| Crystal | System | Functional | Remark | Electron affinity (EA) from the bulk conduction band minimum, higher-vacuum-level face [eV] | Electron affinity (EA) based on the bulk conduction band edge, on the side where the vacuum level is lower [eV] |
|---|---|---|---|---|---|
| freestanding (101)-oriented tetragonal Hf<sub>0.5</sub>Zr<sub>0.5</sub>O<sub>2</sub> (P42/nmc) thin film with a thickness of 6 cation layers | 1×2 periodicity, adsorbate-free, plane-by-plane Hf/Zr alternation, hkl relative to a 3.6 × 3.6 × 5.2 Å cell | one-shot HSE06 on r2SCAN+rVV10 orbitals and geometries | not checked against measurements; the k-mesh can miss a band edge | 2.25 | 2.22 |